DFT results

At the PBEsol ΔSCF on r2SCAN+rVV10 geometries level, a surface Si atom (bonded to 3 O, and to O of the adsorbate; 1.0 Å below the adsorbate-free surface's top heavy atom) beside reacted EtCOOH (split into C3H5O2 (on Si) and H (on O)) on dried a-SiO2 with strained, exposed Si atoms and 1.4 free OH groups per nm² (coverage 0.69 per nm²) (remark: its lab check passed, but had no case like this; one small patch, and a learned potential made the glass; the surface is metastable, as it has a lower form; other products may be lower) shows a core-level Si 2p3/2 binding energy (from the vacuum level of the adsorbate-free surface, calibrated to one measured line) of 109.29 eV and a core-level Si 2p3/2 binding-energy shift (relative to the substrate's own line) of 0.72 eV.
According to PBEsol ΔSCF on r2SCAN+rVV10 geometries, a Si atom (in F3Si; bonded to 3 F, and to Si of the surface) of reacted SiF4 (split into F3Si (on Si) and F (on Si)) on pristine p(2×2)-reconstructed Si(100) with buckled dimers (coverage 0.85 per nm²) (remark: its lab check passed, but had no case like this; other products may be lower) has a core-level Si 2p3/2 binding energy (from the vacuum level of the adsorbate-free surface, calibrated to one measured line) of 107.67 eV and a core-level Si 2p3/2 binding-energy shift (relative to the substrate's own line) of 3.33 eV.
According to PBEsol ΔSCF on r2SCAN+rVV10 geometries, a surface Si atom (bonded to 3 Co and 3 Si, and to F of the adsorbate; 0.1 Å below the adsorbate-free surface's top heavy atom) beside adsorbed atomic F on clean Si-Co-Si trilayer-terminated CoSi2(111) (coverage 0.91 per nm²) (remark: its lab check passed, but had no case like this) has a core-level Si 2p3/2 binding energy (from the Fermi level, calibrated to one measured line) of 99.87 eV and a core-level Si 2p3/2 binding-energy shift (relative to the substrate's own line) of 0.30 eV.
According to PBEsol ΔSCF on r2SCAN+rVV10 geometries, a surface Si atom (bonded to 3 N, and to Cl of the adsorbate; 0.4 Å below the adsorbate-free surface's top heavy atom) beside intact adsorbed SiCl4 on clean β-Si3N4(0001) surface (coverage 0.67 per nm²) (remark: its lab check passed, but had no case like this; the surface is metastable, as it has a lower form; at best metastable, as a reacted form is lower) has a core-level Si 2p3/2 binding energy (from the vacuum level of the adsorbate-free surface, calibrated to one measured line) of 108.08 eV and a core-level Si 2p3/2 binding-energy shift (relative to the substrate's own line) of 1.36 eV.
According to RPBE ΔSCF on r2SCAN+rVV10 geometries, a surface Si atom (bonded to 4 Ni and Si, and to Al of the adsorbate; 0.1 Å above the adsorbate-free surface's top heavy atom; one of 2 alike) beside reacted AlHMe2 (split into CH4Al (on Ni and Si) and CH3 (on Si)) on bare NiSi(010), in the setting Pnma, whose b is the shortest axis (coverage 0.89 per nm²) (remark: its lab check passed, but had no case like this; the thin slab distorts; the surface is metastable, as it has a lower form; other products may be lower) has a core-level Si 2p3/2 binding energy (from the Fermi level, calibrated to one measured line) of 98.87 eV and a core-level Si 2p3/2 binding-energy shift (relative to the substrate's own line) of -0.81 eV.